Simulation summary

Formula; System; Method; Largest force drawing S back toward the surface [eV/Å]; Displacement of S along the outward surface normal at the maximum restoring force [Å]; Angle between the flight direction and the surface normal as the S comes clear [°]; Kinetic energy of S parallel to the surface at the moment of escape [eV]; Slab KE as S clears the surface [eV]; Largest substrate-atom displacement u_max at the instant the emitted S gets clear [Å]
S/Mo(110) at a coverage of 1.2 atoms/nm²; recoil ejection of S from the surface, PKA: outermost S with 4 S–Mo bonds to the surface, E_PKA = 6.759 eV, direction: outward normal, cell: 0.84 nm², temperature: 0 K, one trajectory; r²SCAN molecular dynamics; 4.01; 0.79; 0; 0.00; 0.10; 0.25